First-principles data

Crystal & Case & Theory & Remark & Result \\
\hline
gaseous Ru(CO)4(SMe2)⁻ & doublet, in loosely held pieces, anion of: tetracarbonyl(dimethyl sulfide)ruthenium & ωB97X-D3(BJ) & - & shortest ruthenium–carbon distance 1.864 Å; r(Ru-S) 4.905 Å \\
gaseous RuMe(CO)⁻ & triplet, anion of: carbonyl(methyl)ruthenium & ωB97X-D3(BJ) & a ground state's spin is unsure & shortest Ru–C bond length (central atom to ligand) 1.827 Å; maximum Ru–C distance (central atom to ligand) 2.208 Å; C–Ru–C interatomic angle 178 degrees \\
gaseous Ru(CO)2(NH3)⁻ & doublet, anion of: amminedicarbonylruthenium & ωB97X-D3(BJ) & - & shortest Ru–C bond length (central atom to ligand) 1.804 Å; maximum Ru–C distance (central atom to ligand) 1.815 Å; r(Ru-N) 2.228 Å; C–Ru–C interatomic angle 91 degrees; smallest C–Ru–N valence angle 99 degrees; widest angle at ruthenium between Ru–C and Ru–N bonds 170 degrees \\
gaseous Ru(PhEt)(chd) & PhEt: ethylbenzene, chd: 1,3-cyclohexadiene & PBE0-D3(BJ) & - & shortest Ru-C coordination bond length, central Ru to ligand C 2.116 Å; largest central-atom-to-ligand Ru-C bond distance 2.228 Å; partial charge on the central Ru from intrinsic atomic orbitals 0.58 e; Bader charge on the central Ru 0.61 e \\
gaseous Ru(C2Me2)(CO)4 & name: (2-butyne)tetracarbonylruthenium & ωB97X-D3(BJ) & - & shortest Ru–C bond length (central atom to ligand) 1.939 Å; maximum Ru–C distance (central atom to ligand) 2.177 Å; minimum bond angle θ(C–Ru–C) 93 degrees; max. bond angle C-Ru-C 170 degrees; smallest C-Ru-C2Me2 angle 85 degrees; largest C-Ru-C2Me2 angle 127 degrees \\
gaseous Ru(allyl)Cl(CO)3 & name: (allyl)tricarbonylchlororuthenium & ωB97X-D3(BJ) & - & shortest Ru–C bond length (central atom to ligand) 1.883 Å; maximum Ru–C distance (central atom to ligand) 2.224 Å; r(Ru-Cl) 2.422 Å; minimum bond angle θ(C–Ru–C) 94 degrees; max. bond angle C-Ru-C 99 degrees; smallest C–Ru–Cl valence angle 84 degrees \\
gaseous RuMe(CO)2 & name: dicarbonyl(methyl)ruthenium & ωB97X-D3(BJ) & - & shortest Ru–C bond length (central atom to ligand) 1.814 Å; maximum Ru–C distance (central atom to ligand) 2.083 Å; minimum bond angle θ(C–Ru–C) 92 degrees; max. bond angle C-Ru-C 174 degrees \\
gaseous Ru(allyl)Cl(CO)3⁻ & doublet, rearranged, anion of: (allyl)tricarbonylchlororuthenium & ωB97X-D3(BJ) & - & shortest ruthenium–carbon distance 1.865 Å; r(Ru-Cl) 2.445 Å \\
gaseous Ru(allyl)(CO)3⁺ & singlet, cation of: (allyl)tricarbonylruthenium & ωB97X-D3(BJ) & - & shortest Ru–C bond length (central atom to ligand) 1.842 Å; maximum Ru–C distance (central atom to ligand) 2.211 Å; minimum bond angle θ(C–Ru–C) 90 degrees; max. bond angle C-Ru-C 99 degrees; smallest C-Ru-allyl angle 99 degrees; largest C-Ru-allyl angle 130 degrees \\
gaseous Ru(C4H6)(CO)⁻ & doublet, anion of: (butadiene)(carbonyl)ruthenium & ωB97X-D3(BJ) & - & shortest Ru–C bond length (central atom to ligand) 1.828 Å; maximum Ru–C distance (central atom to ligand) 2.178 Å; C-Ru-C4H6 angle 136 degrees \\
gaseous Ru(allyl)2(CO)2⁺ & doublet, cation of: bis(allyl)dicarbonylruthenium & ωB97X-D3(BJ) & - & shortest Ru–C bond length (central atom to ligand) 1.928 Å; maximum Ru–C distance (central atom to ligand) 2.268 Å; C–Ru–C interatomic angle 90 degrees; smallest C-Ru-allyl angle 101 degrees; largest C-Ru-allyl angle 115 degrees; allyl-Ru-allyl angle 132 degrees \\
gaseous RuEt⁺ & triplet, rearranged, cation of: ethylruthenium & ωB97X-D3(BJ) & - & shortest ruthenium–carbon distance 2.002 Å \\
gaseous Ru(EtCp)Et(CO)2 & - & PBE0-D3(BJ) & - & r$_{min}$(Ru–C), centre to ligand 1.852 Å; upper end of the range of central Ru to ligand C distances 2.285 Å; q(Ru) of the central atom, IAO 0.64 e; Bader charge of the central Ru atom 0.77 e \\
gaseous Ru(CO)3(CNMe) & name: tricarbonyl(methyl isocyanide)ruthenium & ωB97X-D3(BJ) & - & shortest Ru–C bond length (central atom to ligand) 1.902 Å; maximum Ru–C distance (central atom to ligand) 2.019 Å; minimum bond angle θ(C–Ru–C) 91 degrees; max. bond angle C-Ru-C 173 degrees \\
gaseous Ru(allyl)(CO)3 & name: (allyl)tricarbonylruthenium & ωB97X-D3(BJ) & - & shortest Ru–C bond length (central atom to ligand) 1.916 Å; maximum Ru–C distance (central atom to ligand) 2.236 Å; minimum bond angle θ(C–Ru–C) 96 degrees; max. bond angle C-Ru-C 98 degrees; smallest C-Ru-allyl angle 101 degrees; largest C-Ru-allyl angle 128 degrees \\
gaseous Ru(CO)4(N2) & - & PBE0-D3(BJ) & - & r$_{min}$(Ru–C), centre to ligand 1.881 Å; upper end of the range of central Ru to ligand C distances 1.948 Å; Ru-L bond length (L bound through N) 2.043 Å; q(Ru) of the central atom, IAO 0.51 e; Bader charge of the central Ru atom 0.76 e \\
gaseous Ru(CO)4 & - & PBE0-D3(BJ) & - & shortest Ru-C coordination bond length, central Ru to ligand C 1.909 Å; largest central-atom-to-ligand Ru-C bond distance 1.939 Å; partial charge on the central Ru from intrinsic atomic orbitals 0.21 e; Bader charge on the central Ru 0.61 e \\
gaseous Ru(CO)3(OH2)⁺ & doublet, cation of: aquatricarbonylruthenium & ωB97X-D3(BJ) & - & shortest Ru–C bond length (central atom to ligand) 1.885 Å; maximum Ru–C distance (central atom to ligand) 1.996 Å; center-to-ligand Ru-O separation 2.177 Å; minimum bond angle θ(C–Ru–C) 88 degrees; max. bond angle C-Ru-C 177 degrees; smallest C–Ru–O valence angle 92 degrees \\
gaseous Ru(CO)3 & name: tricarbonylruthenium & ωB97X-D3(BJ) & - & shortest Ru–C bond length (central atom to ligand) 1.806 Å; maximum Ru–C distance (central atom to ligand) 1.925 Å; minimum bond angle θ(C–Ru–C) 88 degrees; max. bond angle C-Ru-C 147 degrees \\
gaseous Ru(CO)4(PMe3) & name: tetracarbonyl(trimethylphosphine)ruthenium & ωB97X-D3(BJ) & - & shortest Ru–C bond length (central atom to ligand) 1.926 Å; maximum Ru–C distance (central atom to ligand) 1.936 Å; r(Ru-P) 2.324 Å; minimum bond angle θ(C–Ru–C) 93 degrees; max. bond angle C-Ru-C 120 degrees; smallest C–Ru–P valence angle 87 degrees \\
gaseous Ru(CO)2(N2) & name: dicarbonyl(dinitrogen)ruthenium & ωB97X-D3(BJ) & - & shortest Ru–C bond length (central atom to ligand) 1.796 Å; maximum Ru–C distance (central atom to ligand) 1.865 Å; center-to-ligand Ru-N separation 2.065 Å; C–Ru–C interatomic angle 86 degrees; smallest C–Ru–N valence angle 93 degrees; widest angle at ruthenium between Ru–C and Ru–N bonds 179 degrees \\
gaseous Ru(allyl)(cod)⁺ & singlet, cation of: (allyl)(1,5-cyclooctadiene)ruthenium & ωB97X-D3(BJ) & - & shortest Ru–C bond length (central atom to ligand) 2.067 Å; maximum Ru–C distance (central atom to ligand) 2.228 Å; allyl-Ru-cod angle 137 degrees \\
gaseous Ru(allyl)Cl(CO)⁻ & doublet, anion of: (allyl)(carbonyl)chlororuthenium & ωB97X-D3(BJ) & - & shortest Ru–C bond length (central atom to ligand) 1.844 Å; maximum Ru–C distance (central atom to ligand) 2.227 Å; r(Ru-Cl) 2.422 Å; θ_C-Ru-Cl 99 degrees; C-Ru-allyl angle 128 degrees; Cl-Ru-allyl angle 132 degrees \\
gaseous Ru(allyl)(CO)2⁻ & singlet, anion of: (allyl)dicarbonylruthenium & ωB97X-D3(BJ) & - & shortest Ru–C bond length (central atom to ligand) 1.838 Å; maximum Ru–C distance (central atom to ligand) 2.236 Å; C–Ru–C interatomic angle 93 degrees; C-Ru-allyl angle 133 degrees \\